According to transition-state theory on optB88-vdW//r²SCAN+rVV10 (no better than guessing on published processes), the initial uptake of tetrakis(dimethylamido)hafnium after the inhibitor trimethoxy(propyl)silane (100 Pa; a layer with a one-molecule gap in each cell wherever it stays) on bare W(110) as against amorphous TiO2 with 4.1 × 10¹⁴ OH/cm² (precursor at 10 Pa) (remark: r2SCAN+rVV10 missed its lab check on sticking probabilities; first steps on ideal surfaces, not a film's selectivity; one patch of a glass that a learned potential made; this approach missed its lab check on selectivity; uptake on TiO2 is rough) has a log10(R_W(110)/R_TiO2) for uptake at 150 °C of 0.0.